Calculated properties

formula & symmetry & theory & energy relative to the I-4m2 structure [meV/atom] \\
\hline
TiGeO$_4$ & P2$_1$/c, No. 14 & PBEsol & 1.00 \\